Calculated properties

tetragonal Au4Ti3 (space group I4/mmm)
functional: r2SCAN
cell length a: 3.371 Å
unit cell dimension c: 20.76 Å
volumetric mass density: 13.11 g/cm³
nearest-neighbor distance averaged over all atoms: 2.755 Å
minimum atomic pair distance r_min: 2.739 Å